Calculated properties

CuAl₂ intermetallic (I4/mcm, tetragonal), diffusion of interstitial N, in the (001) plane, where transport is slowest; r²SCAN + harmonic transition-state theory (remark: not checked against measurements); log₁₀[D(100 °C)/(m² s⁻¹)]: -42.5; log₁₀[D(400 °C)/(m² s⁻¹)]: -26.0; log₁₀[D(800 °C)/(m² s⁻¹)]: -18.3; effective activation energy of diffusivity, −kB d(ln D)/d(1/T), at 400 °C: 2.75 eV; common logarithm of the diffusion frequency factor D₀ in m²/s at 400 °C: -5.4
Ru (P6₃/mmc, hexagonal), diffusion of interstitial O, in the (001) plane, where transport is slowest; RPBE + harmonic transition-state theory on rescaled r²SCAN geometries and vibrations (remark: the same calculation in r2SCAN missed its lab check on diffusivities; reaching this path from the most stable site may cost more); log₁₀[D(100 °C)/(m² s⁻¹)]: -23.7; log₁₀[D(400 °C)/(m² s⁻¹)]: -15.9; log₁₀[D(800 °C)/(m² s⁻¹)]: -12.3; effective activation energy of diffusivity, −kB d(ln D)/d(1/T), at 400 °C: 1.30 eV; common logarithm of the diffusion frequency factor D₀ in m²/s at 400 °C: -6.2
nickel silicide (Ni₂Si) (Pnma, orthorhombic), diffusion of interstitial H, [100] direction, where diffusion is slowest, tunnelling not included; r²SCAN+rVV10 + harmonic transition-state theory on rescaled r²SCAN geometries and vibrations (remark: not checked against measurements; reaching this path from the most stable site may cost more); log₁₀[D(100 °C)/(m² s⁻¹)]: -13.4; log₁₀[D(400 °C)/(m² s⁻¹)]: -10.1; log₁₀[D(800 °C)/(m² s⁻¹)]: -8.7; effective activation energy of diffusivity, −kB d(ln D)/d(1/T), at 400 °C: 0.54 eV; common logarithm of the diffusion frequency factor D₀ in m²/s at 400 °C: -6.1
Re (P6₃/mmc, hexagonal), diffusion of interstitial H, over-barrier hopping only, along [001], where diffusion is fastest; r²SCAN + harmonic transition-state theory (remark: this method missed its lab check on activation energies); log₁₀[D(100 °C)/(m² s⁻¹)]: -13.7; log₁₀[D(400 °C)/(m² s⁻¹)]: -10.4; log₁₀[D(800 °C)/(m² s⁻¹)]: -8.9; effective activation energy of diffusivity, −kB d(ln D)/d(1/T), at 400 °C: 0.54 eV; common logarithm of the diffusion frequency factor D₀ in m²/s at 400 °C: -6.3
W (Pm3̄n, cubic), diffusion of interstitial F; r²SCAN + harmonic transition-state theory (remark: not checked against measurements); log₁₀[D(100 °C)/(m² s⁻¹)]: -14.8; log₁₀[D(400 °C)/(m² s⁻¹)]: -11.2; log₁₀[D(800 °C)/(m² s⁻¹)]: -9.5; effective activation energy of diffusivity, −kB d(ln D)/d(1/T), at 400 °C: 0.59 eV; common logarithm of the diffusion frequency factor D₀ in m²/s at 400 °C: -6.7
RuAl intermetallic (Pm3̄m, cubic), diffusion of interstitial P; r²SCAN+rVV10 + harmonic transition-state theory on rescaled r²SCAN geometries and vibrations (remark: not checked against measurements; most of the impurity would be trapped at vacancies, so a measured diffusivity would be lower); log₁₀[D(100 °C)/(m² s⁻¹)]: -10.9; log₁₀[D(400 °C)/(m² s⁻¹)]: -8.9; log₁₀[D(800 °C)/(m² s⁻¹)]: -8.0; effective activation energy of diffusivity, −kB d(ln D)/d(1/T), at 400 °C: 0.34 eV; common logarithm of the diffusion frequency factor D₀ in m²/s at 400 °C: -6.4
nickel silicide (NiSi) (Pnma, orthorhombic), diffusion of interstitial H, [100] direction, where diffusion is slowest, tunnelling not included; RPBE + harmonic transition-state theory on rescaled r²SCAN geometries and vibrations (remark: not checked against measurements); log₁₀[D(100 °C)/(m² s⁻¹)]: -11.5; log₁₀[D(400 °C)/(m² s⁻¹)]: -9.0; log₁₀[D(800 °C)/(m² s⁻¹)]: -7.9; effective activation energy of diffusivity, −kB d(ln D)/d(1/T), at 400 °C: 0.41 eV; common logarithm of the diffusion frequency factor D₀ in m²/s at 400 °C: -5.9